B2GP-PLYP-D3(BJ)//ωB97X-D3(BJ) run on gaseous SnEtCl3, name: trichloro(ethyl)tin (remark: not checked against measurements) finished: vertical ionization energy = 10.70 eV, adiabatic ionization potential = 9.87 eV, EA_v = 0.33 eV, EA_ad = 1.74 eV, vertical detachment energy of the anion = 3.12 eV
RPBE run on NiSi in Pnma, interstitial F (remark: not checked against measurements; a host atom left its site as it relaxed) finished: relative formation energy of F (most stable site = 0) under extreme Ni-rich conditions, at which a native defect forms at no energy cost = 1.61 eV, relative formation energy of F (most stable site = 0) under extreme Si-rich conditions, at which a native defect forms at no energy cost = 1.60 eV, formation energy above that of the most favorable F site, for chemical potentials at the middle of their allowed range = 0.67 eV
r2SCAN on r2SCAN+rVV10 geometries run on freestanding (110)-oriented monoclinic HfO2 (P21/c) thin film with a thickness of 7 cation layers, bare (remark: not checked against measurements) finished: surface energy σ (mean of both faces) = 1.8 J m⁻², ΔE vs. bulk monoclinic (P21/c) = 623.1 meV per cation, absolute vacuum-level difference between the two surfaces = 0.06 eV
PBEsol ΔSCF on r2SCAN+rVV10 geometries run on amorphous Al2O3 surface at a coverage of 7.2 F atoms per nm², Si atom (bonded to N and 3 C) of intact adsorbed SiMe3(NMe2), coverage 0.90 per nm² (remark: not checked against measurements; one small patch, and a learned potential made the glass; the surface is metastable, as it has a lower form; a bond of the surface opens) finished: Si 2p3/2 core-electron binding energy shift (ΔCEBE) from Si attached to N and 3 C in an isolated Me3SiNMe2 molecule = 1.41 eV
r2SCAN on HSE06 geometries run on Si, Zn_Si–F_i center, charge 0, spin 1/2, about Cs symmetry, nucleus: Si with 3 Si at 2.32 to 2.34 Å and 1 Zn at 2.51 Å, with the most spin finished: local spin population from Voronoi analysis = 0.280 electrons
a collision-limit estimate on PBE0-D3(BJ) run on the gas-phase reaction Ga(dmap) → Ga + dmap, dmap: 1-dimethylamino-2-propoxo (remark: not checked against measurements) finished: log10 of an upper bound on the high-pressure rate constant in s⁻¹ at 200 °C = -27.9, log10 of an upper bound on the high-pressure rate constant in s⁻¹ at 300 °C = -20.0, log10 of an upper bound on the high-pressure rate constant in s⁻¹ at 400 °C = -14.5
r2SCAN+rVV10 with PBEsol's Born charges and ε∞ run on TiO2:Al,Ta (rutile, 1 Al_Ti + 1 Ta_Ti in 8 f.u.), lowest arrangement found, (101) film clamped to the lattice of RuO2, space group P1, the ideal rutile cell's axes, single domain at 0 K and fixed strain (remark: this method missed its lab check; for one orientation of the dopants; r2SCAN+rVV10 missed a lab check of how strain shifts anatase's soft mode; undoped rutile TiO2 comes out much too soft) finished: out-of-plane induced polarization at 1 MV/cm (softer sense) = 9.65 μC/cm2, out-of-plane W_st at 1 MV/cm (softer field polarity) = 4.86 J/cm³
r2SCAN ΔSCF on r2SCAN+rVV10 geometries run on bare NiAl(110), Si atom (bonded to H and N, and to 2 Ni of the surface) of intact adsorbed SiH3(NMe2), coverage 1.08 per nm² (remark: its lab check passed, but had no case like this) finished: E_B(Si 2p3/2) (E_F = 0, calibrated to one experimental line) = 100.69 eV